{"formula": "C₃Mo₂W(010) slab", "sg": "Cm", "case": "4.3 Å film", "xc": "PBEsol", "surface energy [J m⁻²]": 3.9}
{"formula": "MoS₂Se₂V", "sg": "P-6m2", "case": "neutral vanadium vacancy, 24-atom cell, from the pure elements", "xc": "revPBE", "remark": "doubtful: it includes the strain energy of another functional's geometry", "defect formation energy [eV]": 3.4}
{"formula": "TiSi2-type Ge₂Ti(001) slab", "case": "13.2 Å film", "xc": "MACE-MPA-0 (machine-learned potential)", "surface energy [J m⁻²]": 1.4}
{"formula": "CsCl-type AgSc(110) slab", "case": "14.6 Å film", "xc": "PBEsol", "E_vac − E_F [eV]": 3.7}
{"formula": "Ag₃AsS₄", "sg": "Pmn2₁", "xc": "PBE", "remark": "doubtful: it includes the strain energy of another functional's geometry", "formation energy from the elements [eV/atom]": -0.1}
{"formula": "simple cubic Ge", "sg": "Pm-3m", "xc": "r2SCAN", "cell length a [Å]": 2.678}
{"formula": "CdSb", "sg": "Pbca", "case": "(010) surface, 8.3 Å film", "xc": "HSE06", "conduction band minimum below the vacuum level [eV]": 3.6}
{"formula": "TaMoSe4", "sg": "Cm", "case": "sheet, 1 layer", "xc": "r2SCAN", "remark": "doubtful: it includes the strain energy of another functional's geometry", "formation energy from the elements [eV/atom]": -0.8}
{"formula": "C₂NbTa(010) slab", "sg": "R-3m", "case": "7.9 Å film", "xc": "PBEsol", "electronic density of states near the Fermi level (within about 0.2 eV) [states/eV per atom]": 0.487}
{"formula": "CdMg₃(111) slab", "sg": "Pm-3m", "case": "10.2 Å film", "xc": "PBEsol", "average distance from each atom to its closest neighbor [Å]": 3.106, "geometric slab thickness excluding atomic radii [Å]": 7.873, "minimum interatomic distance [Å]": 3.100}
{"formula": "SnSi3", "sg": "R3m", "xc": "HSEsol", "computed band gap [eV]": 0.6}
{"formula": "theta-Al₂O₃(100) slab", "case": "5.8 Å film", "xc": "revPBE", "VBM depth below vacuum [eV]": 6.8}
{"formula": "monoclinic CrO₄Sr", "case": "barium-on-strontium substitution, 1 in 4", "xc": "PBE", "remark": "doubtful: it includes the strain energy of another functional's geometry", "substitutional energy [eV]": 0.0}
{"formula": "Ge₂S₃Se", "case": "phosphorus-on-selenium substitution in a sheet, 1 in 6", "xc": "PBEsol", "remark": "doubtful", "substitutional energy [eV]": 1.4}
{"formula": "CGe₂Si(11-20) slab", "sg": "P3m1", "case": "5.2 Å film", "xc": "PBE", "computed band gap [eV]": 0.0}
{"formula": "Cu₂Pt(11-20) slab", "sg": "P-3m1", "case": "6.7 Å film", "xc": "MEAM (force field)", "surface energy [J m⁻²]": 1.7}
{"formula": "cubic CaO₃Ti", "sg": "Pm-3m", "case": "neutral calcium vacancy, 40-atom cell", "xc": "PBEsol", "average outward movement of the atoms coordinating the defect site [Å]": 0.121, "largest displacement of a host atom [Å]": 0.121}
{"formula": "Hf₄S₁₂SnTi", "sg": "P-1", "xc": "r2SCAN+D3(BJ)", "density [g/cc]": 5.328, "average distance from each atom to its closest neighbor [Å]": 2.502, "cell length a [Å]": 6.878, "length of lattice vector b [Å]": 6.879, "lattice parameter c [Å]": 9.506, "average nearest-neighbor distance around Sn (CN = 6) [Å]": 2.557}
{"formula": "Cd8Te6SeS", "sg": "F-43m", "xc": "HSE06@PBE", "computed band gap [eV]": 1.3}
{"formula": "C₃NTi₄", "sg": "R-3m", "case": "neutral nitrogen vacancy, 32-atom cell", "xc": "revPBE", "electronic density of states near the Fermi level (within about 0.4 eV) [states/eV per atom]": 0.237}
{"formula": "Nb₂O₃Se", "sg": "P3m1", "xc": "optB86b-vdW", "computed band gap [eV]": 0.0}
{"formula": "AuCu₃O₂(0001) slab", "sg": "R-3m", "case": "11.6 Å film", "xc": "PBEsol", "conduction band minimum below the vacuum level [eV]": 5.0}
{"formula": "Ga3AsSb2", "sg": "P3m1", "case": "(11-20) surface, 8.5 Å film", "xc": "PBEsol", "conduction band minimum below the vacuum level [eV]": 4.0}
{"formula": "BiP₂SnSr₂", "sg": "P4mm", "xc": "r2SCAN+SOC", "electronic density of states near the Fermi level (within about 0.4 eV) [states/eV per atom]": 0.221}
{"formula": "AlGa₃N₄", "sg": "P3m1", "case": "neutral fluorine interstitial, 32-atom cell", "expt.": "Al0.25Ga0.75N (alloy, amorphous): optical gap = 4.1 eV (film, from transmission cutoff near 300 nm, UV-visible transmission)", "xc": "PBE", "computed largest gap near E_F [eV]": 2.217, "computed occupied-unoccupied gap [eV]": 0.000}
{"formula": "Ga₂SeTe", "sg": "R3m", "case": "2D sheet, 1 layer", "xc": "PBE+rVV10L", "remark": "doubtful", "VBM depth below vacuum [eV]": 5.1}
{"formula": "Ge₅Si₃Sn₂", "sg": "Cm", "xc": "PBE", "formation energy from the elements [eV/atom]": 0.1}
{"formula": "Ru2CoAl3", "sg": "Cmmm", "case": "(100) surface, 8.3 Å film", "xc": "PBEsol", "surface energy [J m⁻²]": 2.5}
{"formula": "Al₃Cu₄", "sg": "R-3m", "case": "germanium-on-aluminum substitution (next to 9 Al and 3 Cu), 8.33% Ge", "xc": "r2SCAN", "electronic density of states near the Fermi level (within about 0.4 eV) [states/eV per atom]": 0.293}
{"formula": "ZnAlGaP2I2", "case": "sheet", "xc": "PBE", "remark": "doubtful", "VBM depth below vacuum [eV]": 5.4}
{"formula": "Al₂CuN₄Si", "sg": "P-6m2", "case": "neutral aluminum antisite on the copper site, 32-atom cell", "xc": "PBEsol", "average outward movement of the atoms coordinating the defect site [Å]": -0.047, "largest displacement of a host atom [Å]": 0.503}
{"formula": "α-Hf(10-10) slab", "case": "5.5 Å film", "xc": "PBEsol", "surface energy [J m⁻²]": 2.1}